## TiCuAl5 (R3m), point defect Zr_Ti, 1 out of 4
GGA-PBEsol results
lattice constant a: 2.830 Å
lattice constant c: 47.48 Å
mean distance from the doped site to its 12 nearest neighbours: 2.840 Å
change in volume per atom: 1.484 %

## Fr2MoOCl5 (I4mm), (100) slab, 3.6-Å-thick slab
r2SCAN+D3(BJ)-ATM results
remark: doubtful: it includes the strain energy of another functional's geometry
surface energy: 0.17 J/m²

## RhZn2Al6 (P31m), point defect V_Al^0 (13-fold site), 27-atom host supercell
HSE results
density of states within about 0.4 eV of the Fermi level: 0.301 states/eV per atom

## RhCuSe4 (P2/m), (100) surface, 4.8 Å film
r²SCAN results
work function: 5.61 eV